Calculated properties

- AgInTiS3, (010) film, about 8 Å thick (on the ordered crystal's own axes), with Tl for the outermost In: LDA density of states within about 0.2 eV of the Fermi level 0.171 states/eV per atom
- (11-20) hexagonal N4 Ta1 W3 surface (P-6m2, #187), 7.2 Å film: PBEsol density of states within about 0.2 eV of the Fermi level 0.490 states/eV per atom
- RuPtAl4 (R-3m), (11-20) surface, 8.3 Å film: r2SCAN density of states within about 0.2 eV of the Fermi level 0.372 states/eV per atom
- (110) monoclinic Cr5 Mn1 surface (C2/m, #12), 10.6 Å film: r2SCAN density of states within about 0.2 eV of the Fermi level 0.967 states/eV per atom